First-principles data

hydroxylated m-ZrO₂(1̄11) slab with 4.5 bridge-bonded OH per nm² of surface, surface Zr atom (bonded to 2 H and 6 O; 1.7 Å below the adsorbate-free surface's top heavy atom) beside intact adsorbed SiH3(NiPr2), coverage 0.75 per nm² by r2SCAN ΔSCF on r2SCAN+rVV10 geometries (remark: its lab check passed, but had no case like this; a bond of the surface opens; less sure for a transition metal in a compound) -> Zr 3d5/2 chemical shift referenced to the substrate's own Zr 3d5/2 line -0.47 eV, initial-state contribution to the substrate-referenced zirconium 3d5/2 binding-energy shift -0.36 eV, core-hole screening contribution to the Zr 3d5/2 BE shift relative to the substrate signal -0.11 eV